Simulation summary

| crystal | symmetry | functional | total magnetic moment per atom [Bohr magnetons per atom] |
|---|---|---|---|
| Al2Ca4GaO10Sc | No. 14 | HSE06 | 0.00 |